First-principles data

HSE06 hybrid DFT gives B19 WIr [Pmma] (+2.4% uniaxial strain along [001], other dimensions held) (remark: doubtful) a mean Fermi velocity of 6.220 10⁵ m/s.